Computed values

When trigonal AlGeMo (P3212) is calculated with r2SCAN, the r2SCAN square-wire resistivity ρ (w = 8 nm, T = 300 K, any SOC correction included) is 50.7 uOhm cm, the electron Drude lifetime τD at T = 300 K from r2SCAN, with spin–orbit correction if any is 9.7 fs, the phonon-limited resistivity at 77 K from the Ziman formula (r2SCAN, including any spin-orbit correction) is 7.50 uOhm cm, the plasma energy ħω_p calculated with r2SCAN, including any SOC shift is 2.78 eV, the phonon-limited (1/ρ)(dρ/dT) at T = 300 K is 0.384 % per K and the ratio of worst-direction to best-direction resistivity in r2SCAN, after any SOC correction is 2.21.

We ran r2SCAN+DMFT at 600 K with a fixed double counting, paramagnetic, with an assumed rate for phonons on orthorhombic Ni5Sc6 (Immm) (remark: with mostly assumed scattering) and found that its electrical resistivity at 600 K from dynamical mean-field theory is 48 uOhm cm and its Seebeck coefficient S at T = 600 K from dynamical mean-field theory is 8.4 uV/K.

We ran r2SCAN on tetragonal IrNiScSi3 (I4/mmm) and found that its ρ_calc is 7.02 g/cm3, its energy relative to competing phases is 37 meV atom⁻¹, its cohesive energy Ec is 5.75 eV per atom and its N(EF) is 0.34 per eV per atom.

When Ca2HfO4 (Pbca) is calculated with r2SCAN, the ρ_calc is 5.57 g/cm3, the energy relative to competing phases is 37 meV atom⁻¹ and the cohesive energy Ec is 6.62 eV per atom.

We ran Boltzmann equation in r2SCAN+U on triclinic CuGd3O6 (P-1) (temperature: 300) (remark: without scattering by spins) and found that its average lattice thermal conductivity at 300 K from the Boltzmann transport equation with r2SCAN+U is 3.67 W/m-K, its lattice thermal conductivity along the least conductive direction at 300 K (r2SCAN+U) is 2.99 W/m-K and its κ_lat anisotropy (most conductive over least conductive direction) at T = 300 K calculated with r2SCAN+U is 1.34.

When orthorhombic cesium selenide (Cs2Se) (Pnma) is calculated with r2SCAN+rVV10, the cell volume per atom is 42.8 Å³/atom.

We ran r2SCAN, quasi-harmonic to first order on MAB phase manganese aluminum boride and found that its mean linear thermal expansion coefficient at 300 K from r2SCAN is 12.2 10⁻⁶/K, its thermodynamic Gruneisen parameter γth at T = 300 K from the r2SCAN meta-GGA is 1.42, its r2SCAN thermal pressure coefficient at 300 K is 4.56 MPa/K, its r2SCAN lattice thermal expansion coefficient (1/a)(da/dT) at 300 K is 7.6 10⁻⁶/K, its r2SCAN lattice thermal expansion coefficient (1/b)(db/dT) at 300 K is 8.1 10⁻⁶/K and its coefficient of linear thermal expansion parallel to c at 300 K from DFT with the r2SCAN functional is 21.0 10⁻⁶/K.

When monoclinic Ca2P2Se6 (P21/c) is calculated with r2SCAN, the magnetic moment per atom is 0.00 μB/atom.

When magnesium aluminate spinel is calculated with Boltzmann equation in r2SCAN, the relative coherence contribution to the lattice thermal conductivity at 600 K (BTE, r2SCAN) is 8.53 %, the max-to-min anisotropy ratio of the phonon thermal conductivity at 600 K from r²SCAN BTE calculations is 1.00, the lowest principal lattice thermal conductivity at 600 K from the phonon Boltzmann equation with r2SCAN force constants is 15.44 W/m-K, the mean phonon Γ/ω at 600 K (r2SCAN BTE) is 1.93 % and the r2SCAN direction-averaged lattice thermal conductivity κL at 600 K is 15.44 W/m-K.

When tetragonal N5Sc4Ti (I4/m) is calculated with anisotropic Eliashberg theory in r2SCAN, the Tc (anisotropic Eliashberg, r2SCAN, any SOC correction included) is 0.3 K.

We ran r2SCAN+rVV10 on tetragonal SSi3Th4 (I4/mmm) and found that its formation energy per atom is -1.10 eV per atom.

We ran r2SCAN on a trigonal CaO5Zn4(11-20) slab (P3m1) and found that its ionization potential is 5.12 eV.

We ran r2SCAN on Ho4Sb3Te (Pm-3m) and found that its phonon-limited resistivity at 300 K along the most conductive direction (r2SCAN) is 21.70 uOhm cm, its ratio of the largest to the smallest principal resistivity calculated with r2SCAN is 1.00, its electrical resistivity due to phonon scattering at 77 K, calculated with Ziman's formula and the r2SCAN functional is 4.15 uOhm cm, its temperature coefficient of the phonon-limited resistivity at 300 K in r2SCAN is 0.348 % per K, its r2SCAN Drude scattering time τ at 300 K is 18.4 fs and its plasma energy ħω_p (r2SCAN) is 3.50 eV.

When monoclinic MgO9Zr4 (C2/m) (temperature: 300, mass of: Zr, mass: 47.9) is calculated with Boltzmann equation in r2SCAN, with Zr's mass set to 47.9, the orientation-averaged phonon thermal conductivity at 300 K from the Boltzmann transport equation using r²SCAN and a modified mass for one element is 6.85 W/m-K, the r2SCAN BTE isotope-pure κph at T = 300 K, averaged over directions, with one element assigned a different mass is 6.89 W/m-K, the r²SCAN BTE mode-averaged phonon linewidth normalized by frequency at 300 K with mass substitution on one element is 2.23 %, the share of κ_lat due to interband phonon tunnelling at 300 K (r2SCAN, Boltzmann equation, mass substitution on one element) is 13.87 %, the Γ_4ph/Γ_total of heat-carrying phonons at 300 K (r2SCAN, BTE, mass of one element changed) is 6.3 % and the mean free path Λ50 at which the normalized cumulative κ_lat reaches 0.5 (r²SCAN BTE, one element's mass modified, T = 300 K) is 18.2 nm.

We ran r2SCAN on a rhombohedral Al4Co5Fe(11-20) slab (R-3m) and found that its work function φ is 4.84 eV.

When tetragonal CTa2Zr (I4/mmm) is calculated with r2SCAN, the ρ_calc is 11.86 g/cm3, the cohesive energy Ec is 7.70 eV per atom and the N(EF) is 0.775 per eV per atom.

We ran r2SCAN on orthorhombic C4NbTi3 (Cmmm) and found that its r2SCAN square-wire resistivity ρ (w = 8 nm, T = 300 K, any SOC correction included) is 22.3 uOhm cm, its electron Drude lifetime τD at T = 300 K from r2SCAN, with spin–orbit correction if any is 11.7 fs, its phonon-limited resistivity at 77 K from the Ziman formula (r2SCAN, including any spin-orbit correction) is 0.88 uOhm cm, its plasma energy ħω_p calculated with r2SCAN, including any SOC shift is 5.18 eV, its (1/ρ)(dρ/dT) of the phonon-limited resistivity at 300 K in r2SCAN with any SOC correction is 0.503 % per K and its ρ_max/ρ_min over crystal directions is 1.04.

When tetragonal ordered Mg0.5Zn0.5Te (P-4m2) (temperature: 300, mass of: Mg, mass: 9.0) is calculated with Boltzmann equation in r2SCAN+rVV10, with Mg's mass set to 9, the orientation-averaged phonon thermal conductivity at 300 K from the Boltzmann transport equation using r²SCAN and a modified mass for one element is 11.17 W/m-K, the lattice thermal conductivity along the most conductive direction at 300 K (BTE, r2SCAN, atomic mass of one element changed) is 11.68 W/m-K, the κ_lat along the lowest-conductivity axis (T = 300 K, BTE, r²SCAN, mass of one atomic species changed) is 10.15 W/m-K, the ratio of maximum to minimum directional lattice thermal conductivity at 300 K from the Boltzmann transport equation with r2SCAN and an altered atomic mass for one element is 1.15, the r2SCAN BTE isotope-pure κph at T = 300 K, averaged over directions, with one element assigned a different mass is 11.60 W/m-K and the r²SCAN BTE mode-averaged phonon linewidth normalized by frequency at 300 K with mass substitution on one element is 0.98 %.

When monoclinic Ca2GePt2 (C2/c) is calculated with r2SCAN, the highest Γ-point phonon frequency without LO–TO splitting is 231 cm-1, the frequency of the lowest-lying optical mode is 64 cm-1 and the frequency of Ca vibrating in phase with its periodic images is 172.4 cm-1.

We ran r2SCAN+U on monoclinic CoMnO12V4 (C2/m) and found that its shear modulus μ is 41 GPa and its Young's modulus (Y) is 103 GPa.

We ran strained cells' stresses (r2SCAN+rVV10) on rhombohedral Bi2Ca3Te6 (R-3m) and found that its longitudinal modulus CL as entered in AMSET is 62 GPa.

We ran Meep, on r2SCAN on cubic ordered In0.75Al0.25Bi (P-43m) and found that its polarization extinction ratio (PER) of the wire grid at 193 nm is 6.7 dB and its wire-grid transmittance T at λ = 193 nm is 27 %.

We ran r2SCAN on the (102) surface of monoclinic titanium(IV) carbonate (Ti(CO3)2) (P21/c) (remark: perhaps lowered by a distortion) and found that its surface energy σ is 0.68 J m⁻².

We ran r2SCAN on an ω-Al7Cu2Ru(101) slab and found that its surface energy σ is 1.42 J m⁻².